DFT results

| Formula | Symmetry | Functional | Volume [Å³/atom] |
|---|---|---|---|
| Ge₂LaRh₂ | I4/mmm | PBE | 19 |